tetragonal AsS4Sc4 (space group I4/m, No. 87); DFT-r2SCAN; enthalpy of formation -2.01 eV per atom
monoclinic Ba2Pt6SbSn (space group C2/m, No. 12); DFT-r2SCAN; interband part of Im ε(ω) at a photon energy of 0.5 eV 41; interband part of Im ε(ω) at a photon energy of 0.75 eV 32; interband part of Im ε(ω) at a photon energy of 1 eV 30; interband part of Im ε(ω) at a photon energy of 1.25 eV 25; interband part of Im ε(ω) at a photon energy of 1.5 eV 23; interband part of Im ε(ω) at a photon energy of 2 eV 19
NaBiMgCl6 (space group P-31c); DFT-HSE06; theoretical band-gap energy 4.85 eV
orthorhombic CCaGeRu2 (space group Cmcm, No. 63); DFT-r2SCAN; reflectance (λ = 450 nm) 43 %; reflectance (λ = 550 nm) 42 %; reflectance (λ = 633 nm) 46 %; reflectance (λ = 650 nm) 47 %
orthorhombic CoNbP2 (space group Pnma, No. 62); DFT-r2SCAN; enthalpy of formation -0.78 eV per atom
C12H8N2O4S3 (space group P21212); r2SCAN+rVV10; mean Bader atomic volume of carbon 10.4 Å^3; mean Bader atomic volume of hydrogen 6.0 Å^3; mean Bader atomic volume of oxygen 15.7 Å^3; mean Bader atomic volume of nitrogen 7.2 Å^3; mean Bader atomic volume of sulfur 23.4 Å^3
YHgTl (space group P-3m1); DFT-r2SCAN; interband part of Im ε(ω) at a photon energy of 0.5 eV 25; interband part of Im ε(ω) at a photon energy of 0.75 eV 19; interband part of Im ε(ω) at a photon energy of 1 eV 24; interband part of Im ε(ω) at a photon energy of 1.25 eV 41; interband part of Im ε(ω) at a photon energy of 1.5 eV 43; interband part of Im ε(ω) at a photon energy of 2 eV 28
triclinic B12FeH12 (space group P-1, No. 2); r2SCAN+rVV10; effective mass of electrons 34.00 mₑ
monoclinic CsI4NiRb (space group P2_1/m, No. 11); r2SCAN+U+rVV10; iodine 5p occupation number per atom 5.6; occupied I 5p band center relative to the valence band maximum -1.16 eV
orthorhombic AgKTe3U (space group Cmcm, No. 63); r2SCAN+rVV10; potassium 3p occupation number per atom 6.0; occupied K 3p band center relative to the valence band maximum -13.98 eV; silver 4d occupation number per atom 9.8; occupied Ag 4d band center relative to the valence band maximum -4.23 eV; uranium 6d occupation number per atom 2.5; uranium 5f occupation number per atom 3.0
monoclinic O13Ta6 (space group C2/m, No. 12); DFT-r2SCAN; worst-axis ρ0λ 184 ×10⁻¹⁶ Ω m²
trigonal Al2Ge2MgSr (space group P-3m1, No. 164); DFT-r2SCAN; aluminum 3p occupation number per atom 2.2; barycentre of the filled part of the Al 3p band referenced to the Fermi energy -4.48 eV; germanium 4s occupation number per atom 1.5; barycentre of the filled part of the Ge 4s band referenced to the Fermi energy -8.71 eV; germanium 4p occupation number per atom 3.4; barycentre of the filled part of the Ge 4p band referenced to the Fermi energy -3.37 eV
orthorhombic PdY2 (space group Pnma, No. 62); DFT-r2SCAN; Drude plasma energy ħΩ_p 2.43 eV; √⟨v_F²⟩ 2.31 ×10⁵ m/s; λ × ρ0 20.7 ×10⁻¹⁶ Ω m²; ωp,min 1.73 eV; max. plasma freq. 3.12 eV; figure of merit ρλ along the optimal transport axis 13.2 ×10⁻¹⁶ Ω m²
monoclinic Cl6FeHf (space group C2/c, No. 15); r2SCAN+U+rVV10; magnetization M 0.00 μ_B/atom
orthorhombic AlCuLa2S5 (space group Cmc2_1, No. 36); DFT-r2SCAN; enthalpy of formation -1.80 eV per atom
orthorhombic Ba11Sb10 (space group Immm, No. 71); r2SCAN+rVV10; shear modulus of elasticity 19.0 GPa; E 47.5 GPa; Poisson's ratio 0.25; ρ 5.50 g/cc; bulk modulus (K) 31.1 GPa; universal anisotropy index A^U 0.24